Calculated properties

intermetallic Y₅Ga₂Sn₂ (Cmce, No. 64) was studied in DFT (r2SCAN), where its formation enthalpy equals -0.77 eV/atom.
La₃Au₇Si₄ (lanthanum gold silicide) (C2/m, No. 12) was studied in DFT (r2SCAN), where its ħω_p equals 3.00 eV, its rms Fermi velocity ⟨v_F²⟩^(1/2) equals 4.30 ×10⁵ m/s, its bulk resistivity × electron mean free path equals 25.9 ×10⁻¹⁶ Ω m², its smallest intraband plasma frequency equals 2.56 eV, its largest principal value of ωp equals 3.66 eV and its ρ × λ (best axis) equals 18.2 ×10⁻¹⁶ Ω m².